Computed values

* rhombohedral Sb (R-3m), -1% uniaxial strain along [11-20]: DFT (PBE) lowest optical phonon frequency at Γ (imaginary shown as negative) 108.2 cm-1
* ordered Ge0.75Si0.25 (C2/m, no. 12), +3% uniaxial strain parallel to [001]: MACE-MPA-0 (machine-learned potential) lowest optical phonon frequency at Γ (imaginary shown as negative) 74.61 cm-1
* MgGeSi2N4 (I-4): SevenNet-0 (machine-learned potential) (remark: doubtful: it relaxed to a cell whose proportions differ from the given one's by over 8%) lowest optical phonon frequency at Γ (imaginary shown as negative) 127.7 cm-1
* ordered Mg0.875Zn0.125O (P2/m, no. 10): DFT (PBE) lowest optical phonon frequency at Γ (imaginary shown as negative) 126.9 cm-1, ⟨ε_∞⟩ 3.380, zero-frequency electronic refractive index (directional average) 1.838
* SnPbSeTe (R3m, no. 160): DFT-LDA lowest optical phonon frequency at Γ (imaginary shown as negative) 17.97 cm-1
* ordered W0.5Mo0.5O3 (P4mm, no. 99): DFT (PBE) (remark: doubtful) lowest optical phonon frequency at Γ (imaginary shown as negative) -364.8 cm-1
* BaGaGeH (P3m1, no. 156): PET-OMat-S (machine-learned potential) lowest optical phonon frequency at Γ (imaginary shown as negative) 101.8 cm-1
* CdGeN2 (R3m, no. 160): PET-MAD-S 1.6 (machine-learned potential) lowest optical phonon frequency at Γ (imaginary shown as negative) 93.88 cm-1
* TiTaC2 (Pmmn, no. 59): r2SCAN meta-GGA lowest optical phonon frequency at Γ (imaginary shown as negative) 121.2 cm-1
* ordered AlSe0.75S0.25 (P3m1, no. 156), under biaxial strain of -0.5% in the (0001) plane: PET-OMAD-S+D3(BJ) (machine-learned potential) lowest optical phonon frequency at Γ (imaginary shown as negative) 30.50 cm-1
* PdNi3 (Pmmm, no. 47): SevenNet-0 (machine-learned potential) lowest optical phonon frequency at Γ (imaginary shown as negative) 100.3 cm-1
* ordered Sc0.5Ga0.5N (P3m1, no. 156), lattice fixed to that of InGaN2: PET-OMat-S (machine-learned potential) lowest optical phonon frequency at Γ (imaginary shown as negative) 133.1 cm-1
* ZrBeSi (P6_3/mmc, no. 194), under biaxial strain of -1% in the (11-20) plane: DFT (PBEsol) lowest optical phonon frequency at Γ (imaginary shown as negative) 190.3 cm-1
* Cd2AsBr (P3m1, no. 156): PBE+D3(BJ) lowest optical phonon frequency at Γ (imaginary shown as negative) 28.37 cm-1
* SnSSe, two-dimensional structure: DFT (PBE) lowest optical phonon frequency at Γ (imaginary shown as negative) -99.86 cm-1
* In2GaAlO6 (P-6m2): DFT (PBEsol) lowest optical phonon frequency at Γ (imaginary shown as negative) 87.41 cm-1, ⟨ε_∞⟩ 4.232, zero-frequency electronic refractive index (directional average) 2.057, birefringence (n_e − n_o) -0.022
* Pb3HgSe4 (R-3m): MACE-MPA-0 (machine-learned potential) lowest optical phonon frequency at Γ (imaginary shown as negative) 24.64 cm-1
* BiSbSeTe2 (R3m, no. 160), under 3 GPa: PET-MAD-S 1.6+D3(BJ) (machine-learned potential) lowest optical phonon frequency at Γ (imaginary shown as negative) 46.73 cm-1
* hexagonal La2O3: PET-OMat-S+D3(BJ) (machine-learned potential) lowest optical phonon frequency at Γ (imaginary shown as negative) 100.6 cm-1
* ordered AlAs0.25Sb0.75 (Amm2, no. 38): PET-OMAD-S (machine-learned potential) lowest optical phonon frequency at Γ (imaginary shown as negative) 50.57 cm-1
* PtCuAl3 (P3m1, no. 156): PET-OMAD-S (machine-learned potential) lowest optical phonon frequency at Γ (imaginary shown as negative) 109.2 cm-1
* MgCu2-type ZrZn2: DFT (PBEsol) lowest optical phonon frequency at Γ (imaginary shown as negative) 100.8 cm-1
* rutile TiO2, under biaxial strain of -1% in the (001) plane: DFT (PBEsol) lowest optical phonon frequency at Γ (imaginary shown as negative) 86.37 cm-1, ⟨ε_∞⟩ 8.008, zero-frequency electronic refractive index (directional average) 2.830 [observed: unstrained TiO2 (rutile, P42/mnm): electronic permittivity 7, refractive index 2.903 (at 589 nm, higher of two principal indices)]
* cubic SrTiO3 (Pm-3m, no. 221): DFT (PBEsol) (remark: doubtful) lowest optical phonon frequency at Γ (imaginary shown as negative) -49.70 cm-1